Computed values

a-(SiO2)0.864(Na2O)0.136
functional: r2SCAN+rVV10
remark: a learned potential made the glass; the cells have voids; this method failed its lab check; its conductivities tend to be low
AF thermal conductivity at 100 K: 0.453 W/m·K
AF thermal conductivity at 150 K: 0.619 W/m·K
AF thermal conductivity at 200 K: 0.733 W/m·K
AF thermal conductivity at 250 K: 0.815 W/m·K
AF thermal conductivity at 400 K: 0.961 W/m·K
AF thermal conductivity at 500 K: 1.01 W/m·K

amorphous Zr57Ta43 oxide
functional: r2SCAN+rVV10
remark: a learned potential made the glass
harmonic phonon specific heat at 100 K: 0.146 J g⁻¹ K⁻¹
harmonic phonon specific heat at 150 K: 0.223 J g⁻¹ K⁻¹
harmonic phonon specific heat at 200 K: 0.283 J g⁻¹ K⁻¹
harmonic phonon specific heat at 250 K: 0.329 J g⁻¹ K⁻¹
harmonic phonon specific heat at 300 K: 0.362 J g⁻¹ K⁻¹
harmonic phonon specific heat at 400 K: 0.405 J g⁻¹ K⁻¹

a-Ge19Sb25Se56 (at.%)
functional: r2SCAN+rVV10
remark: a learned potential made the glass; this method failed its lab check; its conductivities tend to be low
AF thermal conductivity at 100 K: 0.145 W/m·K
AF thermal conductivity at 150 K: 0.154 W/m·K
AF thermal conductivity at 200 K: 0.157 W/m·K
AF thermal conductivity at 250 K: 0.159 W/m·K
AF thermal conductivity at 400 K: 0.161 W/m·K
AF thermal conductivity at 500 K: 0.162 W/m·K

a-(HfO2)0.773(Al2O3)0.227
functional: r2SCAN+rVV10
remark: a learned potential made the glass
harmonic phonon specific heat at 500 K: 0.405 J g⁻¹ K⁻¹
harmonic phonon specific heat at 600 K: 0.421 J g⁻¹ K⁻¹

a-Al0.57Si0.37La0.06O0.896N0.526
functional: r2SCAN
remark: a learned potential made the glass
formation energy per atom (ΔEf): -2.345 eV per atom

a-Si0.56La0.36Al0.08O1.407N0.248
functional: r2SCAN+rVV10
remark: a learned potential made the glass
electronic dielectric constant εel: 3.35
static dielectric constant: 12.8

a-(GeO2)0.54(SiO2)0.26(TiO2)0.2
functional: r2SCAN+rVV10
remark: a learned potential made the glass; this method failed its lab check; its conductivities tend to be low
AF thermal conductivity at 300 K: 0.679 W/m·K
thermal diffusivity at 300 K: 0.365 mm²/s

a-In2O3–Ga2O3 (72 mol% In2O3, 28 mol% Ga2O3)
functional: r2SCAN with HSE06's shift
remark: a learned potential made the glass
n (λ = 633 nm): 2.076

amorphous Ti56Zr44 oxide
functional: r2SCAN+rVV10
remark: a learned potential made the glass; this method failed its lab check; its conductivities tend to be low
AF thermal conductivity at 300 K: 1.15 W/m·K
thermal diffusivity at 300 K: 0.433 mm²/s

a-(La2O3)0.75(Y2O3)0.13(Al2O3)0.12
functional: r2SCAN
remark: a learned potential made the glass
static dielectric constant: 22.368

a-O62.5Al25Ti12.5
functional: r2SCAN+rVV10
remark: a learned potential made the glass
average BEC of Al: 3.03 e
average BEC of O: -2.08 e
average BEC of Ti: 4.37 e

a-(ZrO2)0.746(HfO2)0.145(Al2O3)0.036(BaO)0.073
functional: r2SCAN+rVV10
remark: a learned potential made the glass
material density: 5.856 g/cm³
E-modulus: 128.271 GPa
average cation coordination: 6.442
average distance between bonded atoms: 2.182 Å
formation energy per atom (E_form): -3.634 eV per atom